Simulation summary

With r2SCAN+rVV10, we obtain for a rhombohedral-stacked MoS2 bilayer in the AbA BcB configuration (biaxial strain of +2%, stacking sequence read from the bottom up, capital letters denote anions) (remark: not checked against measurements) an interlayer distance between facing atomic planes of 3.079 Å, a potential step (top vacuum minus bottom vacuum) of -60.2 mV, an interlayer shear frequency ωS in the rigid-layer model of 21.6 1/cm, a rigid-layer breathing mode frequency of 36.5 1/cm, a K-point splitting of the top two valence bands of 64 meV and an atom-averaged electrostatic potential of the upper layer minus that of the lower layer of -59.3 mV.

With optB86b-vdW, we obtain for a parallel bilayer of WSi2N4 in AbBcBbA BcCaCcB stacking (sites lettered from the bottom, anions in capitals) (remark: not checked against measurements; sensitive to the choice of valence shells) an interlayer distance between facing atomic planes of 2.991 Å.

Calculations on an antiparallel bilayer of MoSe2 in AbA BaB stacking (sites lettered from the bottom, anions in capitals) with DFT (LDA) (remark: not checked against measurements) yield an interlayer distance between facing atomic planes of 3.046 Å, an interlayer shear frequency ωS in the rigid-layer model of 20.7 1/cm and a rigid-layer breathing mode frequency of 32.5 1/cm.

Calculations on a rhombohedral-stacked WSe2 bilayer in the AbA BcB configuration (8 GPa out-of-plane compression, bottom-to-top site notation, anions capitalized) with DFT (LDA) (remark: not checked against measurements) yield an interlayer distance between facing atomic planes of 2.605 Å, a potential step (top vacuum minus bottom vacuum) of -145.8 mV, an interlayer shear frequency ωS in the rigid-layer model of 31.2 1/cm, a rigid-layer breathing mode frequency of 53.1 1/cm, a K-point splitting of the top two valence bands of 190 meV and an atom-averaged electrostatic potential of the upper layer minus that of the lower layer of -140.5 mV.

With r2SCAN+rVV10, we obtain for a parallel bilayer of BN in Ab Bc stacking (under a vertical pressure of 2 GPa, sites lettered from the bottom, anions in capitals) (remark: not checked against measurements) an interlayer distance between facing atomic planes of 3.146 Å, a potential step (top vacuum minus bottom vacuum) of 166.7 mV, an interlayer shear frequency ωS in the rigid-layer model of 45.0 1/cm, a rigid-layer breathing mode frequency of 114.3 1/cm, an atom-averaged electrostatic potential of the upper layer minus that of the lower layer of 162.5 mV and a sheet density of electrons donated by the lower layer to the upper layer of -4.57 ×10¹² cm⁻².

Calculations on a stack of two MoSSe monolayers with opposing dipoles (Se-Mo-S/S-Mo-Se) in the AbA BcB arrangement (stacking sequence read from the bottom up, capital letters denote anions) with optB86b-vdW (remark: not checked against measurements; sensitive to the choice of valence shells) yield an interlayer distance between facing atomic planes of 2.994 Å.

Calculations on the AbbA BccB stacking configuration of a parallel InSe bilayer (biaxial strain of +4%, stacking sequence read from the bottom up, capital letters denote anions) with optB86b-vdW (remark: not checked against measurements; sensitive to the choice of valence shells) yield an interlayer distance between facing atomic planes of 2.912 Å.

Calculations on a stack of two identically oriented HfSe2 monolayers in the AbC BcA arrangement (stacking sequence read from the bottom up, capital letters denote anions) with r2SCAN+rVV10 yield an interlayer distance between facing atomic planes of 3.268 Å, an interlayer shear frequency ωS in the rigid-layer model of 9.2 1/cm and a rigid-layer breathing mode frequency of 25.7 1/cm.